Calculated properties

PBEsol gives Se incorporated on the N sublattice in Ca4In2N (I4_1/amd) (site fraction 1/4) an average DOS within approximately ±0.4 eV of the Fermi level of 0.300 states/eV per atom.
r2SCAN gives the (11-20) HgMgSe2 surface (R3m) (film thickness 6.4 Å) an ionization energy of 5.86 eV.